First-principles data

1. CH2CHCH2/RhSi(011) (MnP-type, b < a < c setting, Si-terminated) with 6.3 Cl/nm² preadsorbed, A = 1.58 nm²: rev-vdW-DF2 net Bader charge on the adsorbate -0.42 e, work function change on adsorption -0.32 eV, highest harmonic wavenumber of the adsorbate 3141 cm-1
2. ligand exchange reaction [Sn(H2O)5]²⁺ + NH3 → [Sn(NH3)(H2O)4]²⁺ + H2O in water: PBE0-D3(BJ)/SMD//B3LYP-D4 with 12 explicit outer waters (remark: the same calculation in ωB97M-V/SMD missed its lab check; the method's mean absolute error on like measurements is 3.3 log units) log10 of the binding constant at 25 °C 2.6
3. monoclinic ZrO2 (space group P21/c, no. 14), Sc_Zr–C_O, charge 0, spin 1/2, on the O site with 3 Zr at a mean 2.09 Å, about C1 symmetry, nucleus: Zr with 6 O at 2.04 to 2.34 Å and 1 C at 2.41 Å, 2.41 Å from the atom with the most spin: PBEsol on HSE06 geometries (remark: this charge is never the stable one; the isotropic part lacks core polarization) axial ⁹¹Zr hyperfine coupling b (A∥ = a + 2b) -5.11 MHz
4. interstitial H in amorphous In-Si-Zn-O with an In:Si:Zn atomic ratio of 3:1:2, simulation cell of 145 atoms, sample ID 3, Fermi level at the conduction band bottom, energies vs. ½H2: r2SCAN (remark: a learned potential made the glass; not checked against measurements; the trap may ionise in a larger cell) formation energy at the most stable site (charge -1, as a hydroxyl beside two trapped electrons) -0.07 eV
5. Nb_3 on Ru(0001) with 1 ML of H in fcc hollows, lowest-energy geometry found, no chemical reaction with the support: RPBE (remark: the same calculation in r2SCAN+rVV10 missed its lab check; rests on an intact structure that is metastable against reacting with the surface) binding energy per atom against isolated adatoms (positive if bound) 0.06 eV, energy to detach one atom as an isolated adatom 0.55 eV, energy per atom relative to the bulk metal 1.57 eV, binding energy per atom against free atoms (positive if bound) 4.82 eV
6. H/Si0.5Ge0.5(100)-(2×1) at a coverage of one H on each dimer atom, etch step (*Ge)2(*GeH)Si(OH) + H2O(g) → (*Ge)2Si(OH)2 + *GeH2 (H2O breaking the Si-Ge dimer bond), reacting Si: initial d(Si-O) = 1.66 Å, d(Si-Ge) = 2.39, 2.39, 2.46 Å, 2.46 Å bond broken, 1.22 nm² supercell: r²SCAN+rVV10 (remark: one random arrangement of the alloy) zero-point correction to the activation barrier (from the adsorbed state) -0.02 eV, zero-point correction to the adsorption energy before reaction 0.08 eV
7. aqueous-phase [Co(C2O4)2(H2O)2]−, octahedral, singlet, ligand bound by 4 carboxyl O; ligand, in any protonation state: oxalate: ωB97M-V/SMD//B3LYP-D4 with no outer waters HOMO energy -10.094 eV, LUMO energy (may be a diffuse state) -0.147 eV, continuum solvation energy -363.3 kJ/mol, dipole moment (about the center of mass) 18.45 D
8. Mg/Hf co-doped rocksalt AlN with 12.5% Mg and 12.5% Hf on the cation sites, 0 GPa, Al36Mg6Hf6N48 quasirandom supercell, single configuration: r²SCAN+rVV10 (remark: this method missed its lab check) energy relative to the wurtzite phase 215.7 meV per formula unit